{"formula": "Mo3Ir", "sg": "P2/m", "xc": "optB88-vdW", "D(E) averaged from about 0.2 eV below to about 0.2 eV above EF [states/eV per atom]": 0.975, "avg. Fermi velocity vF [10⁵ m/s]": 4.194}
{"formula": "Ga3C", "sg": "R-3m", "xc": "DFT (PBEsol)", "D(E) averaged from about 0.2 eV below to about 0.2 eV above EF [states/eV per atom]": 0.336, "avg. Fermi velocity vF [10⁵ m/s]": 8.499, "directionally averaged bare plasma frequency [eV]": 7.369, "basal-plane Drude plasma energy ħω_p [eV]": 7.202, "unscreened plasma frequency along c [eV]": 7.694, "directionally averaged resistivity–mean free path product [10⁻¹⁶ Ω m²]": 9.225}
{"formula": "TaNb4CN4", "sg": "P3m1", "xc": "HSE06 hybrid DFT", "D(E) averaged from about 0.2 eV below to about 0.2 eV above EF [states/eV per atom]": 0.217}
{"formula": "MnFe3", "sg": "Pm-3m", "xc": "LDA+SOC", "remark": "doubtful", "D(E) averaged from about 0.2 eV below to about 0.2 eV above EF [states/eV per atom]": 1.089, "highest spin magnetic moment among all atomic sites [Bohr magnetons]": 3.006, "maximum magnitude of the site-projected orbital moment [Bohr magnetons]": 0.062}
{"formula": "YRhPtZn", "sg": "F-43m", "xc": "r2SCAN meta-GGA", "D(E) averaged from about 0.2 eV below to about 0.2 eV above EF [states/eV per atom]": 0.499, "avg. Fermi velocity vF [10⁵ m/s]": 4.460}
{"formula": "ZrNi2Cu3", "sg": "P6/mmm", "xc": "DFT (PBEsol)", "D(E) averaged from about 0.2 eV below to about 0.2 eV above EF [states/eV per atom]": 0.542, "G_VRH [GPa]": 76.95, "aggregate Young's modulus Y (VRH) [GPa]": 201.5, "second-order elastic constant C11 [GPa]": 294.4, "second-order elastic constant C12 [GPa]": 129.6, "second-order elastic constant C13 [GPa]": 108.7}
{"formula": "Mo4Ir3Pt", "sg": "Cmm2", "xc": "r2SCAN+SOC", "D(E) averaged from about 0.2 eV below to about 0.2 eV above EF [states/eV per atom]": 0.557}
{"formula": "Ca2FeCo3Si2P2", "sg": "C2", "xc": "LAK", "D(E) averaged from about 0.2 eV below to about 0.2 eV above EF [states/eV per atom]": 0.349}